Simulation summary

1. ordered ZrFe4Si1.5Ge0.5 (Amm2): rMS-RPBEl (remark: doubtful: it includes the strain energy of another functional's geometry) formation energy from the elements -0.40 eV/atom